Simulation summary

When trigonal CaSn2Te3 (P-3m1, trigonal) (ε_biax = -2% in the (0001) plane) is calculated with r2SCAN, the calculated smallest direct gap is 0.839 eV.
We ran HSE06 on Ca2AsH (P4/nmm) and found that its calculated smallest direct gap is 2.228 eV, its shear modulus (Hill average) is 37.54 GPa, its Young's modulus (Hill average) is 90.20 GPa, its elastic constant C11 is 90.03 GPa, its elastic constant C12 is 32.08 GPa and its elastic constant C13 is 17.71 GPa.
When triclinic C20H10N2 (P-1, triclinic) (under an applied pressure of 6 GPa) is calculated with HSE06+D3 (remark: doubtful: the cell isn't fully relaxed), the calculated smallest direct gap is 1.151 eV.
We ran DD-PBE0 on monoclinic C2H2N6O4 (P21/c, monoclinic) (under an applied pressure of 6 GPa) and found that its calculated smallest direct gap is 5.996 eV.
When triclinic C12H14Cl4N4O2Pt (P-1, triclinic) is calculated with r²SCAN+D3(BJ), the calculated smallest direct gap is 1.740 eV.
We ran HSE06 on triclinic ordered Li2BiAlSe1.5S2.5 (P1, triclinic) and found that its calculated smallest direct gap is 2.505 eV.
We ran HSE06+D3 on monoclinic C12Cl8N4S2 (C2/m, monoclinic) (under an applied pressure of 2 GPa) and found that its calculated smallest direct gap is 1.002 eV.
We ran HSE06 on monoclinic AgSSeY (P21, monoclinic) (under an applied pressure of 4 GPa) and found that its calculated smallest direct gap is 1.895 eV.
We ran r²SCAN+D3(BJ)-ATM on orthorhombic C2H6S2 (P212121, orthorhombic) (shear strain of +4.5% between the [100] and [010] directions) and found that its calculated smallest direct gap is 4.551 eV.
When Sn3Ge3Cl16 (P1) (+4.5% uniaxial strain along [100], other dimensions held) is calculated with rev-vdW-DF2, the calculated smallest direct gap is 1.560 eV.
When RbTlZn2Sb2 (P-3m1) is calculated with HSE06, the calculated smallest direct gap is 0.909 eV.
When Cd3BeSe4 (R3m) is calculated with SCAN, the calculated smallest direct gap is 1.228 eV.
When a sheet of ordered GeSe0.5Te0.5 (under an in-plane biaxial strain of -1.5%) is calculated with N12-SX (remark: doubtful: it relaxed to a cell whose proportions differ from the given one's by over 8%), the calculated smallest direct gap is 1.148 eV, the energy relative to the unstrained cell is 3.836 meV/atom and the mean in-plane stress, positive in tension is -0.768 N/m.
When Na3AlF6 (I4/mmm) is calculated with evGW0@PBEsol, the calculated smallest direct gap is 10.18 eV.
We ran MS1 on trigonal Al5As4InP2 (P3m1, trigonal) (under an applied pressure of 2 GPa) and found that its calculated smallest direct gap is 1.744 eV.
We ran rev-vdW-DF2 on trigonal Mo2Se8Zr (P-3m1, trigonal) and found that its calculated smallest direct gap is 0.285 eV.
We ran r2SCAN on C4H5BrClN3 (P-1) and found that its calculated smallest direct gap is 2.703 eV.
When alpha-Ga4GeO8 (C2/m) is calculated with PBEsol, the calculated smallest direct gap is 2.272 eV.
When orthorhombic C2N2Te3 (Pnma, orthorhombic) (under an applied pressure of 1 GPa) is calculated with LDA, the calculated smallest direct gap is 1.188 eV.
We ran M06-2X on BaSrTi2Sn4O12 (I4mm) (+1% biaxial strain in the (001) plane) and found that its calculated smallest direct gap is 6.359 eV.
We ran HSE06 on orthorhombic CaCuInS3 (Cmcm, orthorhombic) and found that its calculated smallest direct gap is 1.825 eV.
We ran SCAN+rVV10 on Mg2AsN3 (Cmce) and found that its calculated smallest direct gap is 2.421 eV.
When tetragonal LiSbSe4Zn2 (I-42m, tetragonal) is calculated with mBJ, the calculated smallest direct gap is 1.689 eV.
When cubic AgCs2F6Sb (Fm-3m, cubic) is calculated with PBE0, the calculated smallest direct gap is 5.183 eV and the median energy of the optical transitions is 12.21 eV.